DFT results

We ran DFT-r2SCAN on an In atom (bonded to 6 O; 3.75 Å from the defect) at interstitial H (charge -1; as H on metal; nearest metals Zn at 1.7 Å, In at 1.9 Å, Zn at 3.0 Å, Ga at 3.3 Å and Ga at 3.5 Å) in amorphous InGaZnO4 of low density (5.53 g/cm³) (remark: not checked against measurements; a learned potential made the glass; usually not the lowest form at this charge; without the cell's charged background, about 0.2 eV higher per unit of positive charge; with the core hole its sign may differ) and found that its initial-state In 1s binding-energy shift (relative to its element's mean in the defect-free film) is -0.44 eV and its initial-state In 1s binding-energy shift (relative to the same atom without the defect) is -0.23 eV. We ran DFT-r2SCAN on an In atom (neighbours O at 2.05, 2.13, 2.26, 2.28 and 2.40 Å; H at 1.83 Å; nearest metal Ga at 3.05 Å; 1.83 Å from the defect) at an O vacancy holding one H (charge +1; as H on metal; the missing O was bonded to 3 In and 1 Zn; nearest metals In at 1.9 Å, In at 2.2 Å, In at 2.3 Å, Ga at 3.5 Å and Zn at 3.5 Å) in a-InGaZnO (In:Ga:Zn = 2:1:1) (remark: not checked against measurements; a learned potential made the glass; includes a lasting rearrangement of the glass; without the cell's charged background, about 0.2 eV higher per unit of positive charge; with the core hole its sign may differ) and found that its initial-state In 1s binding-energy shift (relative to its element's mean in the defect-free film) is 0.41 eV and its initial-state In 1s binding-energy shift (relative to the same atom without the defect) is 0.46 eV. When an In atom (bonded to 5 O; 2.75 Å from the defect) at an O vacancy holding two H (charge +2; as one H on metal and a hydroxyl; the missing O was bonded to 3 In; nearest metals In at 1.8 Å, In at 2.3 Å, In at 2.3 Å, In at 3.2 Å and In at 3.6 Å) in a-InGaZnO (In:Ga:Zn = 10:1:1) is calculated with DFT-r2SCAN (remark: not checked against measurements; a learned potential made the glass; without the cell's charged background, about 0.2 eV higher per unit of positive charge; with the core hole its sign may differ), the initial-state In 1s binding-energy shift (relative to its element's mean in the defect-free film) is 0.21 eV and the initial-state In 1s binding-energy shift (relative to the same atom without the defect) is 0.21 eV. We ran DFT-r2SCAN on an In atom (bonded to 5 O; 3.23 Å from the defect) at an O vacancy holding one H (charge +1; as H on metal; the missing O was bonded to 1 In, 1 Ga and 1 Zn; nearest metals Ga at 1.8 Å, In at 2.1 Å, Zn at 2.4 Å, In at 3.2 Å and Zn at 3.3 Å) in amorphous In-Ga-Zn oxide (In:Ga:Zn = 4:2:3) (remark: not checked against measurements; a learned potential made the glass; without the cell's charged background, about 0.2 eV higher per unit of positive charge; with the core hole its sign may differ) and found that its initial-state In 1s binding-energy shift (relative to its element's mean in the defect-free film) is 0.26 eV and its initial-state In 1s binding-energy shift (relative to the same atom without the defect) is 0.01 eV. We ran DFT-r2SCAN on an In atom (bonded to 6 O; 3.55 Å from the defect) at interstitial H (charge +1; as a hydroxyl; nearest metals In at 2.7 Å, In at 2.8 Å, In at 2.8 Å, Ga at 3.0 Å and In at 3.2 Å) in amorphous InGaO_x (In/Ga = 3/1) (remark: not checked against measurements; a learned potential made the glass; includes a lasting rearrangement of the glass; without the cell's charged background, about 0.2 eV higher per unit of positive charge; with the core hole its sign may differ) and found that its initial-state In 1s binding-energy shift (relative to its element's mean in the defect-free film) is -0.31 eV and its initial-state In 1s binding-energy shift (relative to the same atom without the defect) is -0.02 eV. We ran DFT-r2SCAN on an In atom (bonded to 5 O and 1 H; to 6 O without the defect; 2.10 Å from the defect) at an O vacancy holding one H (charge +1; as H on metal; the missing O was bonded to 2 In, 1 Ga and 1 Zn; nearest metals Zn at 1.8 Å, In at 2.0 Å, In at 2.1 Å, Ga at 2.8 Å and Ga at 3.5 Å) in a-InGaZnO (In:Ga:Zn = 3:1:2) (remark: not checked against measurements; a learned potential made the glass; without the cell's charged background, about 0.2 eV higher per unit of positive charge; with the core hole its sign may differ) and found that its initial-state In 1s binding-energy shift (relative to its element's mean in the defect-free film) is 0.09 eV and its initial-state In 1s binding-energy shift (relative to the same atom without the defect) is 0.22 eV. When an In atom (bonded to 5 O; 3.45 Å from the defect) at an O vacancy holding one H (charge +1; as H on metal; the missing O was bonded to 1 In, 1 Ga and 1 Zn; nearest metals Ga at 1.8 Å, In at 2.0 Å, Zn at 2.8 Å, In at 3.4 Å and Zn at 3.7 Å) in amorphous In-Ga-Zn oxide (In:Ga:Zn = 5:1:6) is calculated with DFT-r2SCAN (remark: not checked against measurements; a learned potential made the glass; without the cell's charged background, about 0.2 eV higher per unit of positive charge; with the core hole its sign may differ), the initial-state In 1s binding-energy shift (relative to its element's mean in the defect-free film) is -0.01 eV and the initial-state In 1s binding-energy shift (relative to the same atom without the defect) is 0.04 eV. When an In atom (bonded to 5 O; 3.33 Å from the defect) at interstitial H (charge +1; as a hydroxyl; nearest metals Ga at 2.4 Å, In at 2.7 Å, In at 2.7 Å, Ga at 2.9 Å and Ga at 3.1 Å) in a-InGaZnO (In:Ga:Zn = 4:1:1) is calculated with DFT-r2SCAN (remark: not checked against measurements; a learned potential made the glass; without the cell's charged background, about 0.2 eV higher per unit of positive charge; with the core hole its sign may differ), the initial-state In 1s binding-energy shift (relative to its element's mean in the defect-free film) is 0.28 eV and the initial-state In 1s binding-energy shift (relative to the same atom without the defect) is 0.02 eV. We ran DFT-r2SCAN on an In atom (bonded to 6 O; 3.86 Å from the defect) at an O vacancy (charge +2; the missing O was bonded to 3 In; nearest metals In at 2.4 Å, In at 2.6 Å, In at 2.8 Å, In at 3.8 Å and In at 3.9 Å) in amorphous In2O3 (remark: not checked against measurements; a learned potential made the glass; without the cell's charged background, about 0.2 eV higher per unit of positive charge; with the core hole its sign may differ) and found that its initial-state In 1s binding-energy shift (relative to its element's mean in the defect-free film) is -0.24 eV and its initial-state In 1s binding-energy shift (relative to the same atom without the defect) is -0.21 eV. When an In atom (with a share of the trapped electrons; neighbours O at 2.11, 2.17 and 2.19 Å; nearest metal In at 2.91 Å; 3.69 Å from the defect) at interstitial H (charge -1; as a hydroxyl; nearest metals Zn at 2.5 Å, Ga at 2.5 Å, In at 2.8 Å, Zn at 2.8 Å and In at 3.0 Å) in amorphous In-Ga-Zn oxide (In:Ga:Zn = 2:2:1) is calculated with DFT-r2SCAN (remark: not checked against measurements; a learned potential made the glass; metals trap two of the electrons, and in HSE06 such forms are almost never as stable as charge +1; without the cell's charged background, about 0.2 eV higher per unit of positive charge; with the core hole its sign may differ), the initial-state In 1s binding-energy shift (relative to its element's mean in the defect-free film) is 0.45 eV and the initial-state In 1s binding-energy shift (relative to the same atom without the defect) is 0.27 eV.